DFT results

| formula | symmetry | method | result |
|---|---|---|---|
| scandium rhodium boride ScRh3B | Pm-3m | GGA-PBE | total magnetic moment per atom 0.00 μB per atom |
| Cs6RbPdTe2 | P-1 | GGA-PBE | crystallographic density D_x 3.38 g/cc; formation energy with respect to competing phases 47 meV per atom; cohesive energy 1.94 eV/atom |